DFT results

At the HSE level, BaMgPF in P4/nmm, tetragonal shows a calculated smallest direct gap of 2.459 eV.
According to HSE12, a sheet of Sr2SeBr2 in R-3m (3 layers) has a calculated smallest direct gap of 5.051 eV.
At the HSE level, a (110) slab of KCuH₂ in C2/m, monoclinic (12.5 Å thick) shows a calculated smallest direct gap of 2.868 eV.
According to HSE, a (010) slab of K₂HgTe₂ in C2/m, monoclinic (14.1 Å thick) has a calculated smallest direct gap of 2.488 eV.
According to HSEsol+SOC, a (100) slab of Ag₂AuVS₄ in I4̄2m, tetragonal (13.8 Å thick) has a calculated smallest direct gap of 0.636 eV.
According to HSE, a (010) slab of Pb₃CdSSe₃ in Cm, monoclinic (6.3 Å thick) has a calculated smallest direct gap of 1.128 eV.
At the r²SCAN level, a (112̄0) slab of RbMgIrCl₆ in P312, trigonal (6.3 Å thick) shows a calculated smallest direct gap of 1.175 eV.
At the WC level, a (112̄0) slab of MgPbSnSe₃ in P3m1, trigonal (8.3 Å thick) shows a calculated smallest direct gap of 1.532 eV.